DFT results

formula  symmetry  system  theory  remark  result
bare Ru(0001)  -  TiCl4 adsorbed on a full inhibitor layer of acetylacetone (enol) (bound by Hacac → C5H7O2* + ½ H2; 2.5 per nm²), less one molecule per cell,, 1.57 nm² cell, gas at 10 Pa  transition-state theory on r²SCAN+rVV10  not checked against measurements; with estimated vibrations  log10 of the equilibrium fractional coverage by the intact molecule, ignoring reactions (250 °C) -0.3
Pd–Pb pair (neutral atoms, isolated)  -  lowest electronic state found, relative to the separate atoms  scalar-relativistic ωB97M-V  not checked against measurements; lacks spin-orbit coupling, which matters here  interaction energy (2 Å apart) 1.482 eV; interaction energy (2.2 Å apart) -0.910 eV; interaction energy (2.4 Å apart) -1.581 eV
AlSb (aluminum antimonide)  -  nickel in an interstitial position, neutral, 1e20 defects/cm³  r²SCAN + T-matrix and Boltzmann transport  this method missed its lab check  mean phonon-defect scattering rate (0.5 THz) 0.034 ns⁻¹; mean phonon-defect scattering rate (1 THz) 0.94 ns⁻¹; mean phonon-defect scattering rate (1.5 THz) 18 ns⁻¹; mean phonon-defect scattering rate (2 THz) 58 ns⁻¹; mean phonon-defect scattering rate (3 THz) 52 ns⁻¹
B2H6 adsorbed on clean Ge(100)-(2×2), primitive cell, buckled dimers  -  coverage 0.78 per nm², reacted: 1 of its B on 1 Ge, 1 of its H on 1 Ge, rearranged, and in the adsorbate 1 B-H bond opened  HSE06-D3//r²SCAN+rVV10  the same calculation in r2SCAN+rVV10 missed its lab check; other products may be lower  reactive adsorption energy from the gas (negative if exothermic) -0.72 eV
ZnO (zinc oxide)  -  complex of copper replacing zinc and a zinc vacancy, charge 0, spin 3/2, about C1 symmetry, nucleus: Cu with 4 O at 1.82 to 1.94 Å, part of the defect and with the most spin  DD-PBE0 on HSE06 geometries  transition-metal guests' couplings missed their lab check; sensitive to the k-mesh; much of the isotropic part may be the PAW potential's error; rough, as it's sensitive to the k-mesh; the orbital term is left out, and may be large  isotropic ⁶³Cu hyperfine coupling a -161 MHz
bare a-HfO2  -  reaction Hf* + 2 Ga(CH3)3(g) → [2 Ga in Hf's place, with 2 CH3 adsorbed]* + Hf(CH3)4(g) at a top Hf atom (originally bonded to 5 O), 1.19 nm² cell  ωB97M-V//r²SCAN+rVV10  not checked against measurements; one patch of a glass that a learned potential made; the new atom lies far from the old one's site  reaction energy of the conversion 1.86 eV
a-In–Ga–Zn–O with cation ratio In:Ga:Zn = 2:1:2  -  Zn atom (bonded to 4 O; 2.86 Å from the defect) at interstitial H (charge -1; as a hydroxyl; nearest metals Zn at 2.6 Å, In at 2.7 Å, In at 2.7 Å, Zn at 2.9 Å and In at 2.9 Å)  DFT-r2SCAN  not checked against measurements; a learned potential made the glass; it may ionize in a larger cell; metals trap two of the electrons, and in HSE06 such forms are almost never as stable as charge +1; without the cell's charged background, about 0.2 eV higher per unit of positive charge; with the core hole its sign may differ  initial-state Zn 1s binding-energy shift (relative to its element's mean in the defect-free film) -0.14 eV; initial-state Zn 1s binding-energy shift (relative to the same atom without the defect) 0.01 eV
δ′-Al3Li  Pm-3m  r2SCAN structure  HSE06 + Boltzmann transport with a constant mean free path  not checked against measurements  transverse orbital magnetoresistance Δρ/ρ (averaged over three axes, with field times mean free path at 100 T nm) 0.63 %; transverse orbital magnetoresistance Δρ/ρ (averaged over three axes, with field times mean free path at 1000 T nm) 25 %; longitudinal orbital magnetoresistance Δρ/ρ (averaged over three axes, with field times mean free path at 100 T nm) 0.21 %; longitudinal orbital magnetoresistance Δρ/ρ (averaged over three axes, with field times mean free path at 1000 T nm) 7.0 %
bimolecular gas-phase addition step HCHO + MoO2Br2 → Mo(HCOO)(OH)Br2  -  -  r²SCAN-D4//ωB97X-D3(BJ)  not checked against measurements  transition-state enthalpy at 298 K (relative to the separated reactants, triplet path, step 2 of 2) 208.3 kJ/mol
gas-phase dissociative electron attachment e⁻ + BH(NMe2) → BH + NMe2⁻  -  -  CCSD(T)//ωB97X-D3(BJ)  not checked against measurements  thermochemical threshold energy at 0 K 4.03 eV
dissociation step *Al(CH3)3Cl → *Al(CH3)2Cl + *CH3 on the (110) facet of NiAl terminated by both Al and Ni  -  -  optB88-vdW//rev-vdW-DF2  the same calculation in rev-vdW-DF2 missed its lab check  activation barrier from the adsorbed reactant 0.21 eV
gas-phase reaction Se(NEtMe)2 → SeH(NEtMe) + MeN=CHMe  -  -  ωB97M(2)//PBE0-D3(BJ)  not checked against measurements  activation enthalpy at 298 K (one step) 192.5 kJ/mol
one additional N atom incorporated in an amorphous Ru50Ta50 matrix  -  mean over cells, without zero-point energy  DFT-r2SCAN  not checked against measurements; for H in metallic glasses such barriers are mostly above the measured ones; a learned potential made the glass  activation energy of permeation (per atom, from N2 gas) -0.22 eV; activation energy of diffusion 1.80 eV
gaseous TaF(OH)⁻  -  triplet, anion of: fluoro(hydroxo)tantalum  ωB97X-D3(BJ)  a ground state's spin is unsure  zero-point energy 0.364 eV; lowest harmonic wavenumber 52 cm-1; highest harmonic wavenumber 4072 cm-1
atomic Br adsorbed on bare CoSi2(111), ending in a Si-Co-Si trilayer  -  coverage 0.91 per nm²  r²SCAN+rVV10  not checked against measurements  adsorption energy (negative if bound) -3.06 eV; adsorption energy (against half a free Br2 molecule) -1.90 eV
bilayer of WSSe (S-W-Se from the bottom) on WSSe (Se-W-S from the bottom) in AbA CbC stacking  -  sites lettered from the bottom, anions in capitals  rev-vdW-DF2  not checked against measurements  calculated band gap 1.1 eV